the transfer of one hydrogen atom from (CH3)2NNH2* to the surface, leaving CH3N(CH2)NH2*, on Rh(111) initially covered with 1.9 Cp rings/nm² (simulation cell of 1.57 nm² in the surface plane) was studied in r²SCAN+rVV10//rev-vdW-DF2 (remark: the same calculation in rev-vdW-DF2 missed its lab check on clean surfaces' barriers; the slab's lower magnetic state isn't used), where its Ea from the adsorbed reactant equals 0.71 eV.
the transfer of one hydrogen atom from CH3CH2I* to the surface, leaving CH3CHI*, on Ir(111) initially covered with 1.9 EtCp groups/nm² (simulation cell of 1.61 nm² in the surface plane) was studied in r²SCAN+rVV10//rev-vdW-DF2 (remark: the same calculation in rev-vdW-DF2 missed its lab check on clean surfaces' barriers; a reactant or product has no intact minimum), where its Ea from the adsorbed reactant equals 0.93 eV.